Formula & Theory & Remark & n-type Schottky barrier [eV] & p-type Schottky barrier [eV] \\
\hline
cubic HfB$_{12}$(110)/orthorhombic RuSb$_2$(110) stack & r2SCAN+rVV10 with HSE06 band edges & this method failed a lab check: a barrier's change between two metals on one substrate & -0.02 & 0.55 \\
Fd-3m Pd13Te3(100) on Fm-3m SrSe(100) & r2SCAN+rVV10 with HSE06 band edges & this method failed a lab check: a barrier's change between two metals on one substrate & 1.23 & 1.71 \\
GaSb(110)/RhPb interface & r2SCAN with HSE06 band edges & this method failed its lab check & 0.43 & 0.11 \\
GaN(10-10)/Be$_4$B interface & r2SCAN with HSE06 band edges & this method failed its lab check & 0.54 & 2.61 \\